Cd3Be2S3Te2 in R3m; PET-OMat-S (machine-learned potential); lowest zone-center optical phonon frequency (negative if imaginary) 29.63 cm-1
Lu3TeS2 in P-3m1; hybrid DFT (HSE06); lowest zone-center optical phonon frequency (negative if imaginary) 75.49 cm-1
AlLuO3 in Imma; DFT (r2SCAN); lowest zone-center optical phonon frequency (negative if imaginary) 84.88 cm-1; ε∞ (isotropic average) 3.900; n_avg (long-wavelength limit, mean over directions) 1.975; vs observed: AlLuO3 (Pnma): refractive index 1.94 (single crystal, at 365 nm, Ce-activated)
A15 Fe in Pm-3n; DFT (PBEsol); lowest zone-center optical phonon frequency (negative if imaginary) 160.0 cm-1
GaNaAs in C2/m, at a pressure of 3 GPa; DFT (PBEsol); lowest zone-center optical phonon frequency (negative if imaginary) 77.50 cm-1
tetragonal YNbO4 in I41/a, +1.5% uniaxial strain along [001], other dimensions held; DFT (r2SCAN); lowest zone-center optical phonon frequency (negative if imaginary) 106.7 cm-1; ε∞ (isotropic average) 4.381; n_avg (long-wavelength limit, mean over directions) 2.093; ne − no -0.063
chalcopyrite AgAlSe2 in I-42d, -1% uniaxial strain along [100]; DFT (PBEsol); lowest zone-center optical phonon frequency (negative if imaginary) 24.20 cm-1
MnRh in Pm-3m, +2.4% biaxial strain in the (110) plane; AM05; lowest zone-center optical phonon frequency (negative if imaginary) 202.3 cm-1
CsHS in P21/m; DFT (r2SCAN); lowest zone-center optical phonon frequency (negative if imaginary) 21.76 cm-1; ε∞ (isotropic average) 2.689; n_avg (long-wavelength limit, mean over directions) 1.640
NaLa2InTe4 in P2/m; DFT (PBEsol); lowest zone-center optical phonon frequency (negative if imaginary) 35.68 cm-1
YSeI in Pmmn; MACE-MPA-0+D3(BJ) (machine-learned potential); lowest zone-center optical phonon frequency (negative if imaginary) 40.63 cm-1
Ti6BP2 in P-62m; DFT (PBEsol); lowest zone-center optical phonon frequency (negative if imaginary) 214.1 cm-1; phonon-limited basal-plane resistivity at 300 K 62.35 uOhm cm; e-ph resistivity at 300 K (I ∥ c) 10.29 uOhm cm; λe-ph 0.111; electronic mean free path at T = 300 K 13.11 nm
ZnCuBa4 in P4/mmm; DFT (PBEsol); lowest zone-center optical phonon frequency (negative if imaginary) 24.44 cm-1; phonon-limited basal-plane resistivity at 300 K 55.24 uOhm cm; e-ph resistivity at 300 K (I ∥ c) 91.36 uOhm cm; λe-ph 0.607; electronic mean free path at T = 300 K 3.026 nm
SnHgLi2SeTe3 in Cm, uniaxial [010] strain of +2.4%, laterally clamped; DFT (r2SCAN); lowest zone-center optical phonon frequency (negative if imaginary) 33.40 cm-1
cubic Laves phase Cr2Nb, (001) plane strained biaxially by +1%; DFT (r2SCAN); lowest zone-center optical phonon frequency (negative if imaginary) 192.5 cm-1
Y2ScZrP4 in P2/m; PET-OMAD-S (machine-learned potential); lowest zone-center optical phonon frequency (negative if imaginary) 122.5 cm-1
KRbSb2S4 in C2, (001) plane strained biaxially by +1.6%; hybrid DFT (HSE06); lowest zone-center optical phonon frequency (negative if imaginary) 41.70 cm-1
BiSn6Au3Sb2 in C2/m, +0.75% axial strain in the [001] direction; DFT (PBEsol); lowest zone-center optical phonon frequency (negative if imaginary) 32.82 cm-1
Co4Mn3Ge in I4/mmm, (100)-plane biaxial strain: +1.6%, cell clamped out of plane; DFT (PBEsol); lowest zone-center optical phonon frequency (negative if imaginary) 161.3 cm-1
HfLaN2I in P2_1/m, at a pressure of 2 GPa; DFT (PBEsol); lowest zone-center optical phonon frequency (negative if imaginary) 54.16 cm-1
CoAuBi3 in P21/m; PET-OMat-S (machine-learned potential); lowest zone-center optical phonon frequency (negative if imaginary) 29.06 cm-1
Mg2SeTe in R-3m; WC; lowest zone-center optical phonon frequency (negative if imaginary) 78.26 cm-1
ZnWO4 in P2/c, -1% uniaxial strain along [010]; MACE-MPA-0+D3(BJ) (machine-learned potential); lowest zone-center optical phonon frequency (negative if imaginary) 99.19 cm-1
TiSrSi2O7 in Cmcm, +1.5% axial strain in the [001] direction; DFT (PBEsol); lowest zone-center optical phonon frequency (negative if imaginary) 65.02 cm-1; ε∞ (isotropic average) 3.306; n_avg (long-wavelength limit, mean over directions) 1.818